Computed values

Task: estimate the optB88-vdW//rev-vdW-DF2 result for the conversion of one adsorbed N2H4 to 2 adsorbed NH2 species on the ruthenium (0001) surface precovered by CH3 at an areal density of 5.9 per nm² (supercell area of 1.02 nm²) (remark: the same calculation in rev-vdW-DF2 missed its lab check on clean surfaces' barriers; any barrier to entering the layer is left out).
Answer: energy of the transition state relative to the gas-phase reactant -1.11 eV

Q: What does RPBE//rev-vdW-DF2 give for the reaction AlH(CH3)2* → Al(CH3)2* + H* on Al-terminated γ-TiAl(110) precovered with 17.5 Al per nm² (supercell area of 1.37 nm²)?
A: The energy of the transition state relative to the gas-phase reactant is -0.31 eV and the energy of the transition state less that on the clean surface, both relative to the gas is 0.50 eV.